DFT results

We ran HSE06 on a W-for-Mn substitution in MnAl₆ [Cmcm, No. 63] (1 out of 4) and found that its near-Fermi-level density of states (DOS, window half-width ≈ 0.4 eV) is 0.227 states/eV per atom. When a vanadium-for-Ti substitution in Y₂TiInN [P4/mmm, No. 123] (doped with 16.7% vanadium) is calculated with r2SCAN+D3(BJ), the near-Fermi-level density of states (DOS, window half-width ≈ 0.4 eV) is 0.411 states/eV per atom, the spin polarization near the Fermi level is 9.46 %, the net spin magnetisation per cell is 11.42 μ_B and the largest local magnetic moment (spin contribution) is 2.062 μ_B. When Pt substituting for Cu (next to 7 Cu, 2 Ni and 3 Zn) in NiCu7Zn4 [P-1] (1 in 14) is calculated with r2SCAN, the near-Fermi-level density of states (DOS, window half-width ≈ 0.4 eV) is 0.347 states/eV per atom. When a neutral Mg vacancy in MgPd₄In₃ [I4/mmm, No. 139] (32 atoms/cell) is calculated with optB86b-vdW, the near-Fermi-level density of states (DOS, window half-width ≈ 0.4 eV) is 0.382 states/eV per atom. When a Hf-for-Ca substitution in Ca₂YCu₄Ge₄ [C2/m, No. 12] (1 out of 6) is calculated with r2SCAN+rVV10, the near-Fermi-level density of states (DOS, window half-width ≈ 0.4 eV) is 0.328 states/eV per atom. When a neutral C interstitial in TiTaCu [P4/nmm] (24-atom cell) is calculated with PBEsol, the near-Fermi-level density of states (DOS, window half-width ≈ 0.4 eV) is 0.830 states/eV per atom. When WMo3P6SbAs [Cm] is calculated with PBEsol, the near-Fermi-level density of states (DOS, window half-width ≈ 0.4 eV) is 0.217 states/eV per atom, the polycrystalline shear modulus in the Voigt-Reuss-Hill approximation is 120.3 GPa, the VRH-averaged elastic modulus E is 294.6 GPa, the frequency of the highest optical mode at Γ in the computed cell is 492.8 cm⁻¹, the formation energy referenced to the Cm phases of WMo₃P₆As₂ and WMo₃P₆Sb₂ is 2.555 meV/atom and the isotropic Poisson ratio (VRH) is 0.224. We ran HSE06 on an As-for-P substitution in Y₂PTe [R3̄m, No. 166] (doped with 25% arsenic) and found that its near-Fermi-level density of states (DOS, window half-width ≈ 0.4 eV) is 0.305 states/eV per atom. We ran PBEsol on a Pb-for-In substitution in InAl₅N₅As [P3m1, No. 156] (1 out of 4) and found that its near-Fermi-level density of states (DOS, window half-width ≈ 0.4 eV) is 0.095 states/eV per atom. We ran HSE06 on W₂TiVO₈ [Imm2, No. 44] and found that its near-Fermi-level density of states (DOS, window half-width ≈ 0.4 eV) is 0.347 states/eV per atom. We ran r2SCAN on a Mn-for-Mo substitution in Ti₂MoPd [P4/mmm, No. 123] (1 out of 8) and found that its near-Fermi-level density of states (DOS, window half-width ≈ 0.4 eV) is 0.675 states/eV per atom. When a Cr-for-In substitution in Pd₃In [Pm3̄m, No. 221] (1 out of 8) is calculated with r2SCAN, the near-Fermi-level density of states (DOS, window half-width ≈ 0.4 eV) is 0.748 states/eV per atom, the spin polarization near the Fermi level is 10.66 % and the largest local magnetic moment (spin contribution) is 3.446 μ_B. When a neutral Cu vacancy in Ir₂CuAl₄ [R3̄m, No. 166] (49 atoms/cell) is calculated with r2SCAN+SOC, the near-Fermi-level density of states (DOS, window half-width ≈ 0.4 eV) is 0.269 states/eV per atom. We ran OFR2 on a neutral La vacancy in CaLa₂Pt₂ [P4/mbm, No. 127] (30 atoms/cell) and found that its near-Fermi-level density of states (DOS, window half-width ≈ 0.4 eV) is 0.741 states/eV per atom. We ran MGGAC on Si₇C [Cm, No. 8] and found that its near-Fermi-level density of states (DOS, window half-width ≈ 0.4 eV) is 0.032 states/eV per atom. We ran MS-PBEl on a Nb-for-Ta substitution in HfTaFe₄ [F4̄3m, No. 216] (doped with 12.5% niobium) and found that its near-Fermi-level density of states (DOS, window half-width ≈ 0.4 eV) is 0.756 states/eV per atom, its spin polarization near the Fermi level is -21.62 %, its net spin magnetisation per cell is 52.55 μ_B and its largest local magnetic moment (spin contribution) is 1.985 μ_B. We ran PBEsol on a Sc-for-Zr substitution in ZrPt₅Sb [P4/mmm, No. 123] (1 out of 4) and found that its near-Fermi-level density of states (DOS, window half-width ≈ 0.4 eV) is 0.404 states/eV per atom. We ran HSE06 on MnCo₂Al₄ [R3̄m, No. 166] and found that its near-Fermi-level density of states (DOS, window half-width ≈ 0.4 eV) is 0.300 states/eV per atom and its largest local magnetic moment (spin contribution) is 3.636 μ_B. We ran BEEF-vdW on Sr₂Pd₅P₂ [P4/mmm, No. 123] and found that its near-Fermi-level density of states (DOS, window half-width ≈ 0.4 eV) is 0.370 states/eV per atom. When an Au-for-Pt substitution (site 1 of 4) in Pt₉ZnIn₂ [P4/mmm, No. 123] (1 out of 18) is calculated with optB88-vdW, the near-Fermi-level density of states (DOS, window half-width ≈ 0.4 eV) is 0.700 states/eV per atom. We ran HSE06 on a Si-for-Ga substitution (9-fold site) in Mg₂Ga [P31c, No. 159] (1 out of 18) (remark: doubtful: the cells may differ in a second way, such as a distortion that only some of them made, so their differences needn't come from the stated change) and found that its near-Fermi-level density of states (DOS, window half-width ≈ 0.4 eV) is 0.259 states/eV per atom. When a neutral Cu-on-Sr antisite (site 2 of 2) in Sr₂CuO₂ClI [I4mm, No. 107] (35 atoms/cell) is calculated with HSE06, the near-Fermi-level density of states (DOS, window half-width ≈ 0.4 eV) is 0.138 states/eV per atom. When a neutral In vacancy (site 5 of 8) in In8N7As [Pm] (32-atom cell) is calculated with HSE12s (remark: doubtful: the cell, or its vacuum, may be too small for this result), the near-Fermi-level density of states (DOS, window half-width ≈ 0.4 eV) is 0.085 states/eV per atom. We ran PBEsol on a neutral Si vacancy (8-fold site) in NbNiSi₂ [P4/nmm, No. 129] (32 atoms/cell) and found that its near-Fermi-level density of states (DOS, window half-width ≈ 0.4 eV) is 0.643 states/eV per atom, its spin polarization near the Fermi level is -1.04 % and its largest local magnetic moment (spin contribution) is 0.078 μ_B.